When C6N4 (space group P21/c) (-0.8% biaxial strain in the (010) plane) is calculated with PBEsol+D3(BJ), the computed band gap is 2.04 eV.